Calculated properties

When tetragonal Sr2LaPd2 (P4/mbm, No. 127) is calculated with r2SCAN, the wavelength (dip in reflectance) is 440 nm and the reflectance (dip in reflectance) is 42 %.
We ran r2SCAN on monoclinic Ba2PdPt (P21/m, No. 11) and found that its wavelength (dip in reflectance) is 440 nm and its reflectance (dip in reflectance) is 40 %.
When tetragonal Ca2Pd4Ge3Sb (P-4m2, No. 115) is calculated with r2SCAN, the wavelength (dip in reflectance) is 400 nm and the reflectance (dip in reflectance) is 27 %.
When Ta2RuPt6 (C2/m) is calculated with r2SCAN, the wavelength (dip in reflectance) is 540 nm and the reflectance (dip in reflectance) is 55 %.